DFT results

β-Si3N4(0001) with NH2 and NH coverages of 6.0 and 6.0 nm⁻², band of the scissor of NH2 bonded to Si (3 modes per cell) at the reacting site before the step N-H* + Ru(EtCp)(dmpd) → N-Ru(EtCp)* + Hdmpd (dmpd = 2,4-dimethylpentadienyl), 1.5 nm² surface cell by r2SCAN+rVV10 (remark: such values missed their lab check in r2SCAN+rVV10) -> harmonic wavenumber (intensity-weighted mean) 1531 cm-1, harmonic wavenumber with D in place of H 1148 cm-1
planar-constrained hexagonal h-ZnO with 8.33% of the cations replaced by Be, εxx = εyy = +1% referred to the wurtzite phase's (0001) plane, one SQS realization, Zn44Be4O48 by r2SCAN meta-GGA (remark: not checked against measurements) -> energy relative to the wurtzite film 199.4 meV per formula unit
a single Ru adatom on Cu(111) with Sb in a quarter of its top layer by transition-state theory on r2SCAN+rVV10 (remark: not checked against measurements; the adatom is metastable, as it's lower once it enters or rearranges the surface; the added element's arrangement is assumed; the prefactor is assumed, and may be tenfold off) -> rate per path of exchange with a surface atom (25 °C) 0.018 s⁻¹
the reaction Ru(dmbd)(CO)3* → Ru(CH3C(CH)C(CH2)CH3)(CO)3* + H* on Ru(0001) precovered with 7.5 NH per nm², 1.59 nm² cell, dmbd: 2,3-dimethylbutadiene by harmonic transition-state theory on rev-vdW-DF2 (remark: this method missed its lab check on clean surfaces' barriers; the layer has a lower arrangement that the search missed; may be too fast, as any rise to the separated fragments isn't counted) -> log10 of the reaction probability per collision from the gas (300 °C, if the layer doesn't block it) 0.0
Pt on Si's site with added H near the interface of SiO2 on Si(001) (model 3), 3.4 Å into the Si from interface 1 by HSE06 hybrid DFT (remark: one site in one model; the passivant doesn't stay bonded at the defect; this method missed its lab check) -> isotropic Pt-195 hyperfine coupling of the atom with the most spin (charge state 0) -225.3 MHz
α-cristobalite SiO2(101) with 4.9 single silanols per nm², C atom (in a molecule with no bond to the surface; bonded to H, 2 C and Hf; one of 10 alike) of intact adsorbed HfCp2Me2, coverage 0.61 per nm² by r2SCAN ΔSCF on r2SCAN+rVV10 geometries (remark: not checked against measurements) -> core-level C 1s binding-energy shift (relative to C bonded to H, 2 C and Hf in gaseous HfCp2Me2) -0.37 eV, initial-state part of the C 1s shift (relative to C bonded to H, 2 C and Hf in gaseous HfCp2Me2) 0.27 eV, final-state (screening) part of the C 1s shift (relative to C bonded to H, 2 C and Hf in gaseous HfCp2Me2) -0.64 eV
the reaction H2O* + Cl* → HCl* + OH* on Al/Cu-terminated η2-CuAl(001) (axes b < c < a) by r2SCAN+rVV10//rev-vdW-DF2 (remark: not checked against measurements) -> reaction energy (each species adsorbed separately) 0.95 eV
short-circuited TiN(111)/ZrO2(001)/TiN(111) capacitor with a polar Pca2_1 film and Ti-terminated electrodes, 8 cation planes thick, rock-salt TiN strained to fit the film, abrupt single-domain model, polarization counted from cubic fluorite, with 1/2 O added for each outermost cation at its top interface, polarized toward the top interface by PBEsol on r2SCAN+rVV10 geometries (remark: not checked against measurements; a band edge is near the Fermi level in r2SCAN+rVV10, so carriers may spill into the film in the reference capacitor; electrons in the film probably pin an interface's barrier in the reference capacitor) -> shift of the top interface's electron barrier from the stoichiometric interface's 0.05 eV
monolayer of Al2SSe2 adopting the α-In2Se3 structure, layer sequence Se–Al–S–Al–Se from top to bottom, form with metal octahedra and the middle anion centred, AbCaB, on the FE cell by GGA-PBEsol (remark: not checked against measurements) -> energy relative to the polar form 283.53 meV per 5-atom cell
hexagonal TaB2 (space group P6/mmm), vacancy-assisted La migration, replacing tantalum, with a tantalum-site vacancy as its partner by PBEsol on r2SCAN geometries (remark: not checked against measurements; activation energies built on it missed their lab check) -> migration barrier (within the (001) plane) 6.20 eV, upper bound on the migration barrier (in all three dimensions) 9.29 eV, top of the highest hop in which the guest moves (above the lowest guest-vacancy pair) 4.23 eV
amorphous Ga-Zn-O with Ga:Zn = 1:5, O atom (neighbours Ga at 1.95 Å (which has 3 O), Zn at 1.96 Å (4 O), Ga at 1.96 Å (5 O), Zn at 2.07 Å (4 O); 3.03 Å from the defect) at an O vacancy with one H 2.8 Å away (charge -1; as H on metal; the missing O was bonded to 1 Ga and 2 Zn; the metals nearest to the vacant site are Zn at 1.5 Å, Ga at 1.6 Å, Zn at 1.9 Å, Zn at 3.2 Å and Zn at 3.5 Å) by r2SCAN meta-GGA (remark: not checked against measurements; a learned potential made the glass; metals trap two of the electrons, and in HSE06 such forms are almost never as stable as charge +1; without the cell's charged background, about 0.2 eV higher per unit of positive charge; with the core hole its sign may differ) -> initial-state O 1s binding-energy shift (relative to its element's mean in the defect-free film) 0.43 eV, initial-state O 1s binding-energy shift (relative to the same atom without the defect) -0.48 eV
N on O's site in amorphous Ga-Zn oxide (Ga:Zn = 5:1), charge 0, with N bonded to Ga at 1.88 Å, Ga at 1.91 Å, Ga at 1.93 Å by r2SCAN meta-GGA (remark: a learned potential made the glass) -> Bader charge of that N -1.17 e
the reaction cyclo[C(CH3)(O)CHCHCHCH]* + O* → cyclo[C(CH3)(O)CHCCHCH]* + OH* on Rh(100) by harmonic transition-state theory on optB88-vdW//rev-vdW-DF2 (remark: the same calculation in rev-vdW-DF2 missed its lab check on barriers) -> log10 of the forward rate constant in s⁻¹ (200 °C, per site at unit coverages) -2.0, log10 of the forward rate constant in s⁻¹ (300 °C, per site at unit coverages) 0.5, log10 of the forward rate constant in s⁻¹ (400 °C, per site at unit coverages) 2.4, log10 of the backward rate constant in s⁻¹ (300 °C, per site at unit coverages) 4.6
otherwise clean Ge(001)-2×1, reaction CH3* + H* → CH4(g) (recombinative desorption) at neighbouring atoms of two dimers in one row (Ge-CH3 and Ge-H), 2.56 nm² cell by transition-state theory on rev-vdW-DF2//r2SCAN+rVV10 (remark: r2SCAN+rVV10 missed its lab check on barriers) -> log10 of the rate constant of crossing the barrier in s⁻¹ (300 °C) -8.0, log10 of the rate constant of crossing the barrier in s⁻¹ (400 °C) -4.8, log10 of the rate constant of crossing the barrier in s⁻¹ (500 °C) -2.5
HfZrO4 (space group Pc), Sb on Hf's site, polar orthorhombic phase, Hf and Zr in alternate (001) planes, charge 0, spin 1/2, about C1 symmetry, nucleus: O with 1 Hf at 2.06 Å, 1 Sb at 2.08 Å and 1 Zr at 2.19 Å, 2.08 Å from the atom with the most spin by HSE06 hybrid DFT (remark: this charge is never the stable one) -> net p spin on the atom (in its PAW sphere) 0.054 electrons
amorphous SiO2 on amorphous InGaZnO4, O atom (bonded to 1 Ga at 1.82 Å and 2 Zn at 2.00 to 2.05 Å; 2.6 Å from the defect's centre; 6.8 Å into the amorphous InGaZnO4 from the interface) at W on Ga's site with added H (charge +3; spin moment 1 μB; 6.8 Å into the amorphous InGaZnO4 from the interface) in a stack by HSE06 ΔSCF (remark: atoms' shifts narrowly missed their lab check; one small model of the interface; the mean of any spin-split line; includes a wider rearrangement of the stack; an unsure alignment) -> core-level O 1s binding-energy shift (relative to the same atom without the defect) 0.73 eV
tetragonal rutile SnO2, Ni-for-Sn substitution (Ni_Sn), spin magnetic moments of 0 and 1 μB in charge states 0 and -1, respectively, metastable in charge state -1 by HSE06 hybrid DFT -> transition level above valence band (0/-1) 1.31 eV, transition level below conduction band (0/-1) 1.55 eV
4H-SiC, B-Be pair (B_C–Be_Si), 4H polytype, charge -2, spin 1/2, on the hexagonal site of Si and the quasi-cubic site of C, about Cs symmetry, nucleus: Be with 3 C at 1.85 Å and 1 B at 2.12 Å, part of the defect, 2.12 Å from the atom with the most spin by HSE06 hybrid DFT -> isotropic ⁹Be hyperfine coupling a -6.54 MHz, axial ⁹Be hyperfine coupling b (A∥ = a + 2b) -3.39 MHz, quadrupole coupling eQVzz/h of ⁹Be 1.11 MHz, field-gradient asymmetry η 0.02, net spin on the atom (in its Voronoi cell) 0.167 electrons, net s spin on the atom (in its PAW sphere) 0.006 electrons
Sr- and Mo-codoped o-ZrO2 (Pca2₁), Sr at 6.25% and Mo at 6.25% of the cation sublattice, zero pressure, single Zr28Sr2Mo2O64 SQS realization, uniform (no nucleation or domain walls) switching via Pbcm with through-plane O displacement past the cations by r2SCAN meta-GGA (remark: not checked against measurements) -> energy of the reversed state relative to the start, with the dopants left in place 2.7 meV per formula unit, spontaneous polarization (half the charge switched along c) 78.8 μC/cm²
clean TiO2 anatase (101), ordered monolayer of C6H6O (R-OH → RO* + H*, R = phenyl, H* on a surface anion) by BEEF-vdW on rev-vdW-DF2 geometries (remark: not checked against measurements; a small difference, which magnifies errors) -> reaction energy per added molecule (on going from 2.58 to 3.45 per nm², negative if favourable) -1.1 eV, reaction energy per added molecule (on going from 3.45 to 5.17 per nm², negative if favourable) 0.0 eV
lone HCl molecule on free-standing monolayer 1H-MoS2 with one Mo and its full shell of six S neighbours removed by rev-vdW-DF2 on r2SCAN+rVV10 geometries (remark: r2SCAN+rVV10 missed its lab check on the few such cases measured; the molecule can also react with the sheet) -> adsorption energy (in its physisorption well, negative if bound) -0.217 eV
a-In–Ga–Zn–O with cation ratio In:Ga:Zn = 2:1:2, O atom (bonded to 1 In, 1 Ga and 2 Zn; to 1 Ga and 2 Zn without the defect; 2.96 Å from the defect) at an O vacancy with one H 2.2 Å away (charge -1; as H on metal; the missing O was bonded to 1 In and 3 Zn; the metals nearest to the vacant site are Zn at 1.5 Å, In at 1.9 Å, Zn at 2.4 Å, Zn at 2.5 Å and Zn at 3.7 Å) by r2SCAN meta-GGA (remark: not checked against measurements; a learned potential made the glass; metals trap two of the electrons, and in HSE06 such forms are almost never as stable as charge +1; without the cell's charged background, about 0.2 eV higher per unit of positive charge; with the core hole its sign may differ) -> initial-state O 1s binding-energy shift (relative to its element's mean in the defect-free film) 0.43 eV, initial-state O 1s binding-energy shift (relative to the same atom without the defect) 0.07 eV
reaction Mo((CH3)3CN)2(N(CH3)2)2* → Mo(CH3C(CH2)(CH3)N)((CH3)3CN)(N(CH3)2)2* + H* on Mo(321) precovered with 7.8 H per nm², supercell area of 1.67 nm² by optB88-vdW//rev-vdW-DF2 (remark: the same calculation in rev-vdW-DF2 missed its lab check on clean surfaces' barriers) -> activation barrier from the adsorbed reactant 0.65 eV, energy of the transition state relative to the gas-phase reactant -3.41 eV, energy of the transition state less that on the clean surface, both relative to the gas 0.64 eV
amorphous In-Zn-O with In:Zn = 1:3, O atom (neighbours Zn at 1.97 Å (which has 5 O), Zn at 2.01 Å (4 O), Zn at 2.07 Å (4 O), In at 2.17 Å (6 O)), defect-free, melt-quenched sample 7, broadened by 1 eV, energy scale aligned to the experimental peak of ZnO by r2SCAN with half a core hole (remark: such values missed their lab check; a learned potential made the glass) -> onset of the O K-edge absorption (where the cross-section reaches 0.25 Mb) 531.41 eV, centroid of the O K-edge absorption (over 528 to 548 eV) 538.67 eV, peak energy of the O K-edge absorption (1st of 2 peaks) 533.9 eV, peak energy of the O K-edge absorption (2nd of 2 peaks) 535.9 eV
monoclinic InGaZnO4 (space group P2/m), Li-F pair (Li_Zn–F_i), Ga and Zn ordered in rows, charge +1, spin 3/2, about C1 symmetry, nucleus: Li with 1 F at 1.87 Å and 3 O at 1.94 to 2.22 Å, part of the defect, 2.41 Å from the atom with the most spin by DD-PBE0 on HSE06 geometries -> isotropic ⁷Li hyperfine coupling a -0.29 MHz, axial ⁷Li hyperfine coupling b (A∥ = a + 2b) 0.68 MHz, quadrupole coupling eQVzz/h of ⁷Li -0.25 MHz, net spin on the atom (in its Voronoi cell) 0.003 electrons
an O vacancy near the interface of amorphous Al2O3 on monolayer WSe2, 4.1 Å into the amorphous Al2O3 from interface 1, at a site bonded to 4 Al by HISS (remark: one site in one model; one charge is only metastable; the same calculation in HSE06 missed its lab check) -> transition level above valence band of monolayer WSe2 (+1/0) 1.92 eV
short-circuited RuO2(100)/Hf0.5Zr0.5O2(001)/RuO2(100) capacitor with a polar Pca2_1 film and O-terminated electrodes, 8 cation planes thick, ordered alloy, rutile RuO2 strained to fit the film, abrupt single-domain model, polarization counted from cubic fluorite, with 1/2 O removed and 1/2 N added for each outermost cation at its top interface, polarized away from the top interface by RPBE on r2SCAN+rVV10 geometries (remark: not checked against measurements; an electrode reconstructed; sensitive to spin; sensitive to spin in the reference capacitor; the reference film became distorted at an interface) -> shift of the top interface's electron barrier from the stoichiometric interface's -0.72 eV
reaction Co(tmeda)Cl2* → Co(CH3N(CH2)CH2CH2N(CH3)CH3)Cl2* + H* on Co/Si-terminated CoSi(100) precovered with 14.1 Si per nm², 1.56 nm² cell, tmeda: tetramethylethylenediamine by RPBE//rev-vdW-DF2 (remark: the surface itself rearranges; the clean surface was searched harder than the layer; it binds differently on the clean surface) -> energy of the transition state less that on the clean surface, both relative to the gas 1.29 eV
additional Cl atom in a-W4N, averaged over cells, tunneling neglected by r2SCAN + harmonic transition-state theory (remark: not checked against measurements; a most stable site has a host atom moved to another place, and a lower one may have been missed; an unconverged hop may be higher; mostly host atoms move at a saddle, so the prefactor is poor; for H in metallic glasses such barriers are mostly above the measured ones; a learned potential made the glass; may be off by several orders of magnitude) -> log10 of the diffusivity in m²/s (25 °C) -60.8, log10 of the diffusivity in m²/s (100 °C) -49.9, log10 of the diffusivity in m²/s (400 °C) -30.8
a-Ga2O3, O atom (neighbours Ga at 1.80 Å (which has 4 O), Ga at 1.83 Å (4 O); 2.9 Å from the defect) at an O vacancy holding two H (charge 0; as two H on metals; the missing O was bonded to 3 Ga; nearest metals Ga at 1.7 Å, Ga at 2.1 Å, Ga at 2.9 Å, Ga at 3.2 Å and Ga at 3.5 Å) by r2SCAN meta-GGA (remark: not checked against measurements; a learned potential made the glass; with the core hole its sign may differ) -> initial-state O 1s binding-energy shift (relative to its element's mean in the defect-free film) -0.80 eV, initial-state O 1s binding-energy shift (relative to the same atom without the defect) -0.67 eV
interstitial H in amorphous In-Ga-Sn oxide (In:Ga:Sn = 4:1:1), 155-atom sample no. 3 by DD-PBE0 + transition-state theory with r2SCAN prefactors (remark: a learned potential made the glass; the activation energy is too high, to judge by measurements on In-Ga-Zn oxides; the highest saddle's energy is only estimated) -> log10 of the defect's diffusivity in cm²/s (charge +1, at 100 °C) -19.0, log10 of the defect's diffusivity in cm²/s (charge +1, at 200 °C) -15.3, log10 of the defect's diffusivity in cm²/s (charge +1, at 300 °C) -12.9, log10 of the defect's diffusivity in cm²/s (charge +1, at 400 °C) -11.2
interstitial H near the HfO2/GaAs(001) interface, the GaAs being Ga-terminated, 5.4 Å into the GaAs from interface 2, the lower cation-terminated (001) face of GaAs against HfO2, bonded to 1 As + 1 Ga at charge +1, bonded to 1 Ga at charge -1, Fermi level at the VBM of GaAs, against H2 molecules by HISS (remark: one site in one model; not checked against measurements) -> formation energy (charge +1) 0.59 eV, formation energy (charge 0) 1.99 eV